Task: estimate the r2SCAN result for orthorhombic ZrGe (space group Cmcm, orthorhombic).
Answer: density of states within about 0.2 eV of the Fermi level 0.335 states/eV per atom and mean Fermi velocity 4.307 10⁵ m/s

Task: estimate the HISS result for V2HfWS8 (space group Pmm2).
Answer: magnetic moment 0.17 μB/atom

Task: estimate the TPSSh result for CuPt-ordered Ga2PAs (space group R3m, rhombohedral) (+1% (0001) biaxial strain).
Answer: calculated band gap 1.61 eV
In the lab, unstrained GaP0.5As0.5 (alloy, F-43m) shows a band gap of 2.05 eV.

Task: estimate the PET-MAD-S 1.6 (machine-learned potential) result for hexagonal Ta3NbN4 (space group P-6m2, hexagonal).
Answer: bulk modulus 271 GPa

Q: What does PET-OMat-S (machine-learned potential) give for trigonal MgHg2ZnTe4 (space group P3m1, trigonal) (+2.25% [11-20]/[0001] shear strain) (remark: without LO-TO splitting)?
A: The highest zone-center phonon is 248 cm-1.

Q: What does r2SCAN give for CsRbY2O4 (space group P-6m2) (on the lattice of CsRbLa2O4)?
A: The calculated smallest direct gap is 3.547 eV.

Q: What does HSE06 give for orthorhombic PdP2O6 (space group Pmna, orthorhombic) (uniaxial strain ∥ [100]: +1.5%)?
A: The longest distance from O to its first shell of neighbours is 1.591 Å and the mean transverse strain is -0.797 %.

Task: estimate the HISS result for monoclinic InAlGa2As4 (space group Cm, monoclinic) (remark: doubtful: it includes the strain energy of another functional's geometry).
Answer: energy of mixing from InAl3As4 and InGa3As4 in the Cm structure 1.152 meV/atom

Q: What does SevenNet-0 (machine-learned potential) give for Sn2Ge4SiC (space group Fmm2) (+1.6% uniaxial strain along [001]) (remark: doubtful: it relaxed to a cell whose proportions differ from the given one's by over 8%)?
A: The lowest optical phonon at the zone centre (negative if imaginary) is 58.60 cm⁻¹.

Task: estimate the HSE06 result for monoclinic Hg2Zn2TeS3 (space group Cm, monoclinic).
Answer: electron effective mass 0.10 m_e

Q: What does PBEsol give for rhombohedral ScGaAl2O6 (space group R3m, rhombohedral)?
A: The lowest optical phonon at the zone centre (negative if imaginary) is 112.6 cm⁻¹, the mean electronic relative permittivity is 3.955, the long-wavelength refractive index (mean over directions) is 1.989 and the birefringence (extraordinary less ordinary index) is -0.056.

Task: estimate the PBEsol result for Cs2Cu2SSe (space group Amm2).
Answer: lowest optical phonon at the zone centre (negative if imaginary) 26.30 cm⁻¹, mean electronic relative permittivity 4.485 and long-wavelength refractive index (mean over directions) 2.118